1. PdAg2Cu3Sn2 (No. 6): PET-OMAD-S (machine-learned potential) lowest ω_opt(Γ) (< 0 if imaginary) 75.16 cm^-1
2. BeCdNCl (P3m1), at 20 GPa: PBEsol lowest ω_opt(Γ) (< 0 if imaginary) 64.90 cm^-1
3. PdAuSn8 (No. 21): PBEsol lowest ω_opt(Γ) (< 0 if imaginary) 39.05 cm^-1
4. HfZr4N5 (No. 12): SevenNet-l3i5 (machine-learned potential) lowest ω_opt(Γ) (< 0 if imaginary) 108.9 cm^-1
5. Ge3Si (No. 156): PBE+D3(BJ) lowest ω_opt(Γ) (< 0 if imaginary) 53.13 cm^-1
6. K2ClBr (No. 123), P = 1.5 GPa: PBE lowest ω_opt(Γ) (< 0 if imaginary) 46.07 cm^-1, average high-frequency dielectric constant 2.488, directionally averaged long-wavelength refractive index 1.577, optical birefringence (extraordinary minus ordinary) -0.003
7. Pd2BiAs (No. 187): PET-OMAD-S (machine-learned potential) lowest ω_opt(Γ) (< 0 if imaginary) 83.40 cm^-1
8. magnesium silicon nitride (MgSiN2) (No. 166): PBE lowest ω_opt(Γ) (< 0 if imaginary) 272.6 cm^-1, average high-frequency dielectric constant 5.176, directionally averaged long-wavelength refractive index 2.275, optical birefringence (extraordinary minus ordinary) -0.077
9. InB4AlSb6 (No. 8): PET-OMAD-S (machine-learned potential) lowest ω_opt(Γ) (< 0 if imaginary) 39.66 cm^-1
10. lithium antimonide (Li3Sb) (No. 123): PET-MAD-S 1.6 (machine-learned potential) lowest ω_opt(Γ) (< 0 if imaginary) 204.8 cm^-1
11. TiMoGe (No. 189): PET-OMat-S (machine-learned potential) lowest ω_opt(Γ) (< 0 if imaginary) 110.4 cm^-1
12. Ga5AlAs6 (Pm): GFN1-xTB (tight binding) lowest ω_opt(Γ) (< 0 if imaginary) 44.21 cm^-1
13. HfTiS4 (P-3m1), +1% biaxial strain in the (0001) plane: r2SCAN+D3(BJ) lowest ω_opt(Γ) (< 0 if imaginary) 30.75 cm^-1
14. MgCdB2C2 (No. 25): PET-OMat-S (machine-learned potential) (remark: doubtful: it relaxed to a cell whose proportions differ from the given one's by over 8%) lowest ω_opt(Γ) (< 0 if imaginary) -125.8 cm^-1
15. magnesium arsenide (Mg3As2) (No. 224): PBEsol lowest ω_opt(Γ) (< 0 if imaginary) -48.38 cm^-1, optical birefringence (extraordinary minus ordinary) 0.000
16. RbLaS2 (R-3m): WC lowest ω_opt(Γ) (< 0 if imaginary) 71.63 cm^-1
17. lead zirconate (PbZrO3) (No. 99): LDA lowest ω_opt(Γ) (< 0 if imaginary) -72.04 cm^-1
18. HfTi3O8 (No. 121), cell parameters taken from HfZr3O8: PBEsol lowest ω_opt(Γ) (< 0 if imaginary) -155.6 cm^-1, average high-frequency dielectric constant 7.401, directionally averaged long-wavelength refractive index 2.721, optical birefringence (extraordinary minus ordinary) -0.447
19. GaSc3N4 (No. 187): PBE lowest ω_opt(Γ) (< 0 if imaginary) 122.4 cm^-1
20. ScInN2 (R-3m), -2.4% biaxial strain in the (0001) plane: PBEsol lowest ω_opt(Γ) (< 0 if imaginary) 140.5 cm^-1
21. Cu2In2S3Se (C2), +1% uniaxial strain along [010], other dimensions held: PET-OMAD-S+D3(BJ) (machine-learned potential) lowest ω_opt(Γ) (< 0 if imaginary) 59.26 cm^-1
22. SbBP2 (No. 156): PBEsol lowest ω_opt(Γ) (< 0 if imaginary) 69.89 cm^-1
23. Ga3AlP3Sb (No. 25): GFN1-xTB (tight binding) lowest ω_opt(Γ) (< 0 if imaginary) 35.54 cm^-1
24. SnGeS2Se2 (Pm), +2.4% uniaxial strain along [001], other dimensions held: PBE+D3(BJ) lowest ω_opt(Γ) (< 0 if imaginary) 72.28 cm^-1